- AuCu2Bi3 (P-3m1), lithium incorporated on the copper sublattice (next to 2 Au and 6 Bi), 25% Li: GGA-PBEsol DOS within ~0.4 eV of EF 0.441 states/eV per atom
- SnMoS4 (C2/m), freestanding sheet, 2 layers: PBE+D3(BJ) cleaving energy 0.4 J/m2